Calculated properties

Q: What does HSE06 on r²SCAN geometries give for an In atom (bonded to 5 O; 3.94 Å from the defect) at interstitial H (charge -1; as H on metal; nearest metals Zn at 1.5 Å, Ga at 2.5 Å, Ga at 2.7 Å, In at 2.9 Å and Ga at 3.0 Å) in amorphous InGaZnO4 (cooled at 3 K/ps) (remark: such values missed their lab check, which had only other elements; a learned potential made the glass; usually not the lowest form at this charge; includes a lasting rearrangement of the glass)?
A: The ¹¹⁵In quadrupolar coupling constant C_Q is 279 MHz.

Task: estimate the r2SCAN result for an In atom (bonded to 5 O; to 6 O without the defect; 3.67 Å from the defect) at an O vacancy (charge +2; the missing O was bonded to 1 In and 2 Zn; nearest metals Zn at 2.2 Å, Zn at 2.3 Å, In at 2.4 Å, Zn at 3.1 Å and In at 3.1 Å) in amorphous In-Ga-Zn-O (In:Ga:Zn = 2:1:3) (remark: such values missed their lab check, which had only other elements; a learned potential made the glass).
Answer: ¹¹⁵In quadrupolar coupling constant C_Q -165 MHz and quadrupole asymmetry parameter η 0.60

Task: estimate the r2SCAN result for an In atom (neighbours O at 2.06, 2.11, 2.27, 2.30 and 2.54 Å; H at 2.04 Å; nearest metal Ga at 3.21 Å; 1.82 Å from the defect) at an O vacancy holding one H (charge +1; as H on metal; the missing O was bonded to 2 In, 1 Ga and 1 Zn; nearest metals In at 1.8 Å, Zn at 2.2 Å, Ga at 2.2 Å, In at 2.5 Å and Zn at 3.4 Å) in amorphous In-Ga-Zn-O (In:Ga:Zn = 1:3:6) (remark: such values missed their lab check, which had only other elements; a learned potential made the glass; includes a lasting rearrangement of the glass).
Answer: ¹¹⁵In quadrupolar coupling constant C_Q -295 MHz and quadrupole asymmetry parameter η 0.47

Q: What does LAK on r²SCAN geometries give for an In atom (bonded to 5 O; 3.68 Å from the defect) at an O vacancy (charge 0; the missing O was bonded to 2 In and 2 Zn; nearest metals In at 1.8 Å, Zn at 2.0 Å, Zn at 2.1 Å, In at 2.4 Å and Zn at 3.2 Å) in amorphous In-Ga-Zn oxide (In:Ga:Zn = 3:1:1) (remark: such values missed their lab check, which had only other elements; a learned potential made the glass)?
A: The ¹¹⁵In quadrupolar coupling constant C_Q is 155 MHz.